Q: What does r2SCAN meta-GGA give for Mn4CrSbO8 (C2, no. 5)?
A: The net moment is 0.00 μB per atom.